Computed values

CsCaPdF6 [Imma] was studied in r²SCAN shifted to the HSE06 gap, where its direct-transition absorption onset at α = 1 × 10⁴ cm⁻¹ equals 3.16 eV, its computed absorption onset energy minus bandgap equals 0.01 eV, its direct-transition absorption onset at α = 10 × 10⁴ cm⁻¹ equals 3.18 eV, its direct absorption coefficient at 589 nm equals 0.00 per μm and its η_max of an ideal 0.5 μm thick solar cell (direct transitions only) equals 3.0 %.
Within r²SCAN shifted to the HSE06 gap, La3UO6Cl3 [P6_3/m] is found to have a direct-transition absorption onset at α = 1 × 10⁴ cm⁻¹ of 3.37 eV, a computed absorption onset energy minus bandgap of 0.23 eV, a direct-transition absorption onset at α = 10 × 10⁴ cm⁻¹ of 4.28 eV, a direct absorption coefficient at 589 nm of 0.00 per μm and a η_max of an ideal 0.5 μm thick solar cell (direct transitions only) of 1.8 %.
C6H18SSi2 [C2/c] was studied in r²SCAN+rVV10 shifted to the HSE06 gap, where its direct-transition absorption onset at α = 1 × 10⁴ cm⁻¹ equals 6.01 eV, its computed absorption onset energy minus bandgap equals 0.14 eV, its direct-transition absorption onset at α = 10 × 10⁴ cm⁻¹ equals 7.29 eV, its direct absorption coefficient at 589 nm equals 0.00 per μm and its η_max of an ideal 0.5 μm thick solar cell (direct transitions only) equals 0.0 %.
CsK2PaF8 [I-4m2] was studied in r²SCAN shifted to the HSE06 gap, where its direct-transition absorption onset at α = 1 × 10⁴ cm⁻¹ equals 6.71 eV, its computed absorption onset energy minus bandgap equals 0.02 eV, its direct-transition absorption onset at α = 10 × 10⁴ cm⁻¹ equals 6.90 eV, its direct absorption coefficient at 589 nm equals 0.00 per μm and its η_max of an ideal 0.5 μm thick solar cell (direct transitions only) equals 0.0 %.